Computed values

formula	symmetry	method	remark	result	experiment
Gd$_{3}$Rh$_{2}$Ag	P4/mmm	DFT (r2SCAN)	-	interband ε2 (3 eV) 11; interband ε2 (5 eV) 8.0	-
Y$_{2}$O$_{3}$	R-3c	DFT (r2SCAN)	-	formation energy -3.82 eV per atom	Y2O3 (Ia-3): formation enthalpy = -1905.3 kJ/mol (298 K)
Zn$_{2}$Pt$_{2}$O$_{7}$	Fd-3m	DFT (r2SCAN)	-	magnetic moment 0.16 μB per atom	-
TiNbMo$_{2}$	Fm-3m	DFT (r2SCAN)	metallic, and in good metals electrons carry most of the heat	bulk over shear modulus 5.17; longitudinal sound speed 5.45 km/s; transverse sound speed 2.14 km/s; mean sound speed 2.42 km/s; Debye temperature 285 K; minimum lattice thermal conductivity 0.85 W/(m K)	-
Sr3Rh7Si2	R-3m	DFT (r2SCAN)	-	states at the Fermi level 0.61 per eV per atom	-
Sc$_{2}$Zr$_{2}$SbAs	I4mm	DFT (r2SCAN)	-	states at the Fermi level 0.98 per eV per atom	-
NaMnNpBr6	P-31c	r²SCAN+U	-	volume 32.2 Å³ per atom	-
Ni$_{5}$Rh$_{4}$Zn	C2/m	DFT (r2SCAN)	-	nearest neighbours (Ni–Rh) 2.51 Å; nearest neighbours (Ni–Ni) 2.54 Å; nearest neighbours (Rh–Zn) 2.59 Å	-
W$_{2}$Ni$_{5}$Ir$_{2}$	P-1	DFT (r2SCAN)	-	mean Bader charge (W) 0.92 e; mean Bader charge (Ni) -0.08 e; mean Bader charge (Ir) -0.73 e	-
monoclinic Cu2HgSnTe2S2	C2, monoclinic	r²SCAN+rVV10	-	elastic constant (C46) -0.4 GPa	-
Rb$_{2}$RhF$_{5}$	P4/mmm	DFT (r2SCAN)	-	distance to the next valence band 0.00 eV	-
CsCeGeS4	P21/m	r²SCAN+rVV10	-	nearest neighbours (Ge–S) 2.19 Å; nearest neighbours (Ce–S) 2.87 Å; nearest neighbours (Cs–S) 3.45 Å	-
Na$_{2}$CeO$_{3}$	C2/m	hybrid DFT (HSE06)	-	theoretical band gap 4.34 eV	-
C$_{11}$H$_{21}$AlO$_{6}$	P-1	r²SCAN+rVV10 shifted to the HSE06 gap	-	refractive index at long wavelengths 1.54; electronic permittivity 2.36; refractive index at 589 nm 1.55; birefringence at long wavelengths 0.044; birefringence at 589 nm 0.046; Abbe number 59	-
Rb$_{2}$Mo$_{3}$O$_{9}$(SeO$_{3}$)	P6$_{3}$	r²SCAN with spin–orbit coupling	-	valence spin splitting 0.00 meV; conduction spin splitting 5 meV	-
CrTc$_{2}$O$_{8}$	C2/m	r²SCAN+rVV10	-	theoretical band gap 0.00 eV	-
La$_{3}$MgGa$_{2}$	P-3m1	DFT (r2SCAN)	-	plasma frequency 2.23 eV; rms Fermi velocity 2.85 ×10⁵ m/s; resistivity times mean free path 35.1 ×10⁻¹⁶ Ω m²; lowest plasma frequency 2.02 eV; highest plasma frequency 2.33 eV; resistivity times mean free path along best axis 34.1 ×10⁻¹⁶ Ω m²	-
Sr$_{4}$(BO$_{3}$)$_{2}$(O$_{2}$)	P-1	DFT (r2SCAN)	-	elastic constant (C44) 34.6 GPa; elastic constant (C55) 25.4 GPa; elastic constant (C66) 20.6 GPa; elastic constant (C14) -2.0 GPa; elastic constant (C15) -1.1 GPa; elastic constant (C16) -4.8 GPa	-
K$_{3}$P$_{11}$	Pbcn	r²SCAN+rVV10	-	bulk over shear modulus 2.79; longitudinal sound speed 3.38 km/s; transverse sound speed 1.67 km/s; mean sound speed 1.87 km/s; Debye temperature 187 K; minimum lattice thermal conductivity 0.42 W/(m K)	-
(NH$_{4}$)$_{2}$Mg$_{3}$(SO$_{4}$)$_{3}$(OH)$_{2}$·2H$_{2}$O	Cmc2$_{1}$	r²SCAN+rVV10	-	hole mass (along c) 7.7 m_e; hole mass (along a) 7.8 m_e; hole mass (along b) 28 m_e	-
Hf$_{2}$RuAu$_{3}$	P4mm	DFT (r2SCAN)	-	nearest neighbours (Hf–Ru) 2.80 Å; nearest neighbours (Hf–Au) 2.81 Å; nearest neighbours (Au–Au) 2.85 Å; nearest neighbours (Ru–Au) 2.88 Å	-
Ba$_{3}$HfZr$_{2}$O$_{9}$	P-3m1	DFT (r2SCAN)	-	bulk over shear modulus 1.61; longitudinal sound speed 6.65 km/s; transverse sound speed 3.88 km/s; mean sound speed 4.30 km/s; Debye temperature 522 K; minimum lattice thermal conductivity 1.3 W/(m K)	-
Cs$_{2}$Fe(SO$_{4}$)$_{2}$·2H$_{2}$O	P-1	r²SCAN+U	-	electron density of states mass 25 m_e; effective density of conduction states at 300 K 3.1e+21 per cm³; distance to the next conduction band of its spin 0.05 eV; hole density of states mass 26 m_e; effective density of valence states at 300 K 3.3e+21 per cm³; distance to the next valence band of its spin 1.26 eV	-
V$_{2}$NiGe	P2$_{1}$/m	DFT (r2SCAN)	-	elastic constant (C11) 252 GPa; elastic constant (C12) 98.5 GPa; elastic constant (C13) 111 GPa; elastic constant (C22) 286 GPa; elastic constant (C23) 111 GPa; elastic constant (C33) 306 GPa	-
RaLa$_{3}$Sc$_{4}$O$_{11}$(OH)	Pm	DFT (r2SCAN)	-	theoretical least direct gap 4.35 eV; theoretical band gap with spin-orbit coupling 4.32 eV	-
Nb$_{2}$Fe$_{3}$Ge	P6$_{3}$/mmc	DFT (r2SCAN)	-	reflectance (450 nm) 54 %; reflectance (550 nm) 57 %; reflectance (633 nm) 54 %; reflectance (650 nm) 54 %	-
PdTcI$_{6}$	C2/m	r²SCAN+rVV10	-	hole mass (at 6° from [101]) 0.55 m_e; hole mass (at 5° from [10−1]) 6.2 m_e; hole mass (along b) 12 m_e	-
C$_{14}$H$_{9}$CuN$_{6}$S	P-1	r²SCAN+rVV10	-	elastic constant (C24) -19.2 GPa; elastic constant (C25) -5.2 GPa; elastic constant (C26) 3.9 GPa; elastic constant (C34) -6.4 GPa; elastic constant (C35) -2.9 GPa; elastic constant (C36) 4.8 GPa	-
Co$_{3}$TiO$_{8}$	P6$_{3}$mc	r²SCAN+U	-	hole mass (in the ab plane) 18 m_e; hole mass (along c) 19 m_e	-
BaSrMnSe$_{3}$	Pnma	r²SCAN+rVV10	-	electron density of states mass 0.63 m_e; effective density of conduction states at 300 K 1.3e+19 per cm³; distance to the next conduction band of its spin 0.11 eV; hole mass 4.7 m_e; hole density of states mass 3.5 m_e; effective density of valence states at 300 K 1.6e+20 per cm³	-
ordered CrSe$_{0.5}$S$_{1.5}$	P3m1	hybrid DFT (HSE06)	-	theoretical least direct gap 0.73 eV	-
Rb$_{2}$MnSnTe$_{4}$	Fddd	r²SCAN+rVV10	-	mean Bader charge (Rb) 0.82 e; mean Bader charge (Mn) 0.93 e; mean Bader charge (Sn) 0.71 e; mean Bader charge (Te) -0.82 e	-